First-principles data

Task: estimate the r2SCAN result for MgLaMn2Al (space group I-4m2) (remark: doubtful: it relaxed to a cell whose proportions differ from the given one's by over 8%).
Answer: C13 40.64 GPa, C33 73.14 GPa, C44 33.96 GPa, largest atomic spin magnetic moment 4.002 Bohr magnetons, Poisson's ratio (Voigt–Reuss–Hill average) 0.340 and longitudinal sound velocity vl (polycrystalline) 4.013 km/s

Task: estimate the PBEsol result for InB2AlN4 (space group I-4).
Answer: C13 193.3 GPa, C33 286.4 GPa, C44 204.0 GPa, Poisson's ratio (Voigt–Reuss–Hill average) 0.252, Vickers hardness (empirical model) 22.29 GPa and longitudinal sound velocity vl (polycrystalline) 9.245 km/s

Q: What does PBEsol give for YNi2In (space group No. 166)?
A: The C13 is 56.06 GPa, the C33 is 61.73 GPa, the C44 is 41.58 GPa, the Drude plasma energy ħω_p averaged over directions is 5.439 eV, the in-plane Drude plasma frequency is 6.005 eV and the Drude plasma frequency for light polarized along c is 4.077 eV.

Task: estimate the PBEsol result for Hf2RuZn (space group No. 123).
Answer: C13 123.6 GPa, C33 198.5 GPa, C44 78.41 GPa, Drude plasma energy ħω_p averaged over directions 3.168 eV, in-plane Drude plasma frequency 3.066 eV and Drude plasma frequency for light polarized along c 3.362 eV

Q: What does HSE06 give for KAlS2 (space group No. 166)?
A: The C13 is 27.46 GPa, the C33 is 118.5 GPa, the C44 is 32.29 GPa, the Poisson's ratio (Voigt–Reuss–Hill average) is 0.253, the longitudinal sound velocity vl (polycrystalline) is 6.402 km/s and the vt (polycrystal) is 3.679 km/s.

Task: estimate the PBEsol result for YScTi (space group No. 107).
Answer: C13 49.69 GPa, C33 82.68 GPa, C44 38.64 GPa, Drude plasma energy ħω_p averaged over directions 3.475 eV, in-plane Drude plasma frequency 3.846 eV and Drude plasma frequency for light polarized along c 2.579 eV

Task: estimate the r2SCAN result for AgCu2Ga (space group P-6m2).
Answer: C13 83.46 GPa, C33 207.3 GPa, C44 39.38 GPa, Poisson's ratio (Voigt–Reuss–Hill average) 0.338, longitudinal sound velocity vl (polycrystalline) 4.462 km/s and vt (polycrystal) 2.209 km/s

Task: estimate the PBEsol result for ZnAl2SnN4 (space group I-42m).
Answer: C13 140.9 GPa, C33 244.6 GPa, C44 128.2 GPa, Poisson's ratio (Voigt–Reuss–Hill average) 0.283, longitudinal sound velocity vl (polycrystalline) 7.526 km/s and vt (polycrystal) 4.141 km/s

Task: estimate the PBEsol result for ZrIn2Ga (space group I4/mmm).
Answer: C13 46.70 GPa, C33 172.3 GPa, C44 65.95 GPa, Poisson's ratio (Voigt–Reuss–Hill average) 0.228, longitudinal sound velocity vl (polycrystalline) 4.730 km/s and vt (polycrystal) 2.807 km/s

Q: What does PBEsol give for InAl4PSb4 (space group I-4)?
A: The C13 is 43.07 GPa, the C33 is 84.45 GPa, the C44 is 37.98 GPa, the Poisson's ratio (Voigt–Reuss–Hill average) is 0.278, the Vickers hardness (empirical model) is 4.473 GPa and the longitudinal sound velocity vl (polycrystalline) is 4.679 km/s.

Task: estimate the PBEsol result for NbNi2Ag (space group No. 123).
Answer: C13 160.2 GPa, C33 211.3 GPa, C44 89.24 GPa, Poisson's ratio (Voigt–Reuss–Hill average) 0.370, longitudinal sound velocity vl (polycrystalline) 5.027 km/s and vt (polycrystal) 2.282 km/s

Task: estimate the PBEsol result for LaScSbTe (space group No. 160).
Answer: C13 51.58 GPa, C33 90.21 GPa, C44 52.22 GPa, Drude plasma energy ħω_p averaged over directions 3.888 eV, in-plane Drude plasma frequency 3.750 eV and Drude plasma frequency for light polarized along c 4.150 eV

Task: estimate the PBEsol result for BaIrNiCu (space group R3m).
Answer: C13 23.91 GPa, C33 129.7 GPa, C44 10.19 GPa and Poisson's ratio (Voigt–Reuss–Hill average) 0.336

Task: estimate the LDA+U result for CsNaCdS2 (space group I-4m2).
Answer: C13 16.94 GPa, C33 39.31 GPa, C44 11.55 GPa, Poisson's ratio (Voigt–Reuss–Hill average) 0.271, longitudinal sound velocity vl (polycrystalline) 3.387 km/s and vt (polycrystal) 1.897 km/s

Task: estimate the PBEsol result for ordered Rb0.5K0.5H (space group No. 160).
Answer: C13 3.76 GPa, C33 35.83 GPa, C44 7.14 GPa, Poisson's ratio (Voigt–Reuss–Hill average) 0.226, longitudinal sound velocity vl (polycrystalline) 3.368 km/s and vt (polycrystal) 2.004 km/s

Task: estimate the PBEsol result for Sr3OS2 (space group P-3m1).
Answer: C13 39.72 GPa, C33 106.9 GPa, C44 46.68 GPa, Poisson's ratio (Voigt–Reuss–Hill average) 0.263, longitudinal sound velocity vl (polycrystalline) 5.098 km/s and vt (polycrystal) 2.889 km/s

Q: What does HSE06 give for ScAgGa2 (space group P4/mmm)?
A: The C13 is 61.46 GPa, the C33 is 135.8 GPa, the C44 is 54.61 GPa, the Poisson's ratio (Voigt–Reuss–Hill average) is 0.269, the longitudinal sound velocity vl (polycrystalline) is 4.642 km/s and the vt (polycrystal) is 2.608 km/s.

Q: What does rVV10 give for TeAsI (space group P63mc)?
A: The C13 is 15.33 GPa, the C33 is 35.95 GPa, the C44 is 12.10 GPa and the Poisson's ratio (Voigt–Reuss–Hill average) is 0.270.

Task: estimate the HSE06 result for NaCu3SSe (space group No. 156).
Answer: C13 10.98 GPa, C33 21.69 GPa, C44 6.13 GPa, Poisson's ratio (Voigt–Reuss–Hill average) 0.363, longitudinal sound velocity vl (polycrystalline) 2.571 km/s and vt (polycrystal) 1.193 km/s

Q: What does PBEsol give for TiRhAg2 (space group No. 139)?
A: The C13 is 117.5 GPa, the C33 is 231.0 GPa, the C44 is 86.20 GPa and the Poisson's ratio (Voigt–Reuss–Hill average) is 0.330.

Q: What does PBEsol give for Sc4In2YN7 (space group No. 160)?
A: The C13 is 99.66 GPa, the C33 is 374.4 GPa, the C44 is 101.8 GPa, the Poisson's ratio (Voigt–Reuss–Hill average) is 0.244, the longitudinal sound velocity vl (polycrystalline) is 7.773 km/s and the vt (polycrystal) is 4.521 km/s.

Q: What does r2SCAN give for Al4P2AsSb (space group I-4)?
A: The C13 is 56.61 GPa, the C33 is 116.6 GPa, the C44 is 57.62 GPa, the Poisson's ratio (Voigt–Reuss–Hill average) is 0.257, the Vickers hardness (empirical model) is 6.735 GPa and the longitudinal sound velocity vl (polycrystalline) is 6.427 km/s.

Task: estimate the rVV10 result for Sn4HfS4Se6 (space group P3m1).
Answer: C13 16.45 GPa, C33 34.29 GPa, C44 8.68 GPa and Poisson's ratio (Voigt–Reuss–Hill average) 0.273

Task: estimate the PBEsol+D4+SOC result for RbK4CuSb2 (space group R-3m).
Answer: C13 5.02 GPa, C33 44.86 GPa, C44 1.35 GPa and Poisson's ratio (Voigt–Reuss–Hill average) 0.356

Task: estimate the PBEsol result for MnRu4Ga3 (space group No. 166) (remark: not the ground state).
Answer: C13 146.8 GPa, C33 413.6 GPa, C44 102.3 GPa, largest atomic spin magnetic moment 2.571 Bohr magnetons, Poisson's ratio (Voigt–Reuss–Hill average) 0.297 and longitudinal sound velocity vl (polycrystalline) 6.049 km/s

Q: What does PBEsol give for ordered Mg0.75Zn0.25Se (space group No. 121)?
A: The C13 is 44.63 GPa, the C33 is 64.42 GPa, the C44 is 24.87 GPa, the Poisson's ratio (Voigt–Reuss–Hill average) is 0.348, the longitudinal sound velocity vl (polycrystalline) is 4.455 km/s and the vt (polycrystal) is 2.148 km/s.

Q: What does PBEsol give for TiRuCuSn (space group No. 119)?
A: The C13 is 173.6 GPa, the C33 is 192.0 GPa, the C44 is 58.67 GPa, the Drude plasma energy ħω_p averaged over directions is 2.672 eV, the in-plane Drude plasma frequency is 2.864 eV and the Drude plasma frequency for light polarized along c is 2.241 eV.

Task: estimate the SOGGA result for Zn2SiO4 (space group No. 164).
Answer: C13 99.58 GPa, C33 332.4 GPa, C44 52.45 GPa, Poisson's ratio (Voigt–Reuss–Hill average) 0.375, longitudinal sound velocity vl (polycrystalline) 6.205 km/s and vt (polycrystal) 2.774 km/s

Q: What does HSE06 give for CaAl2Se4 (space group No. 82)?
A: The C13 is 20.40 GPa, the C33 is 18.42 GPa, the C44 is 17.75 GPa, the Poisson's ratio (Voigt–Reuss–Hill average) is 0.289, the longitudinal sound velocity vl (polycrystalline) is 3.336 km/s and the vt (polycrystal) is 1.816 km/s.

Q: What does r2SCAN give for NbAl (space group No. 194)?
A: The C13 is 76.67 GPa, the C33 is 309.1 GPa, the C44 is 94.25 GPa, the Poisson's ratio (Voigt–Reuss–Hill average) is 0.297, the longitudinal sound velocity vl (polycrystalline) is 6.466 km/s and the vt (polycrystal) is 3.476 km/s.

Q: What does PBEsol give for Sr2LaNi (space group No. 99)?
A: The C13 is 13.19 GPa, the C33 is 38.13 GPa, the C44 is 7.98 GPa, the Drude plasma energy ħω_p averaged over directions is 2.639 eV, the in-plane Drude plasma frequency is 2.673 eV and the Drude plasma frequency for light polarized along c is 2.568 eV.

Task: estimate the PBEsol result for Fe2Co2Al (space group No. 166).
Answer: C13 92.74 GPa, C33 388.5 GPa, C44 87.33 GPa, largest atomic spin magnetic moment 2.454 Bohr magnetons, Poisson's ratio (Voigt–Reuss–Hill average) 0.281 and longitudinal sound velocity vl (polycrystalline) 6.617 km/s